## S4V3 (#176)
DFT-LDA results
density of states within about 0.4 eV of the Fermi level: 0.601 states/eV per atom

## GeLaRu2Si (#107), neutral Ge on the Si site, 25-atom supercell
DFT (PBEsol) results
density of states within about 0.4 eV of the Fermi level: 0.507 states/eV per atom

## AlCuV2 (#123)
DFT-LDA results
density of states within about 0.4 eV of the Fermi level: 0.862 states/eV per atom

## Cl8NW2 (#2)
DFT-LDA results
density of states within about 0.4 eV of the Fermi level: 0.623 states/eV per atom

## ScSe (#187), Br-for-Se substitution, 1 of 18 replaced
HSEsol results
density of states within about 0.4 eV of the Fermi level: 0.865 states/eV per atom

## NiRuY2 (#225), neutral missing Ni atom, 32-atom supercell
DFT (PBEsol) results
density of states within about 0.4 eV of the Fermi level: 0.558 states/eV per atom

## Pd5AuIn3 (P63/mcm), Li substituting for Pd (14-fold site), 1 in 20
DFT (PBEsol) results
density of states within about 0.4 eV of the Fermi level: 0.363 states/eV per atom

## La8SnBi4Te3 (R-3m), Mo substituting for Bi (site 1 of 2), 1 in 8
r2SCAN meta-GGA results
density of states within about 0.4 eV of the Fermi level: 0.409 states/eV per atom

## BaCu3Ni2 (#63)
r2SCAN meta-GGA results
density of states within about 0.4 eV of the Fermi level: 0.714 states/eV per atom

## AgAu4Ba2Ga3 (#115), Ge-for-Ga substitution (4-fold site), 1 of 12 replaced
DFT (PBEsol) results
density of states within about 0.4 eV of the Fermi level: 0.491 states/eV per atom

## Au2Ga2Mg2Zr (#12)
DFT (PBEsol) results
density of states within about 0.4 eV of the Fermi level: 0.410 states/eV per atom

## Ni2Si2Zr (#139), Pd-for-Ni substitution, 1 of 10 replaced
HSE06 hybrid DFT results
density of states within about 0.4 eV of the Fermi level: 0.390 states/eV per atom

## CoPt5W2 (#38)
DFT (PBEsol) results
density of states within about 0.4 eV of the Fermi level: 0.790 states/eV per atom
energy of mixing from WCo3 and WPt3 in the P63/mmc structure: 19.43 meV/atom

## O4ScVZn (#74)
BEEF-vdW results
density of states within about 0.4 eV of the Fermi level: 0.328 states/eV per atom
spin polarisation near the Fermi level: 99.11 %
largest spin moment on one atom: 1.775 μB

## Ga2IrTi5 (#139), Al-for-Ga substitution, 25% Al doping
HSE12s+SOC results
remark: doubtful: the cells may differ in a second way, such as a distortion that only some of them made, so their differences needn't come from the stated change
density of states within about 0.4 eV of the Fermi level: 0.497 states/eV per atom

## ordered Hf0.25Zr0.75S0.25Te1.75 (#156)
HISS results
density of states within about 0.4 eV of the Fermi level: 0.100 states/eV per atom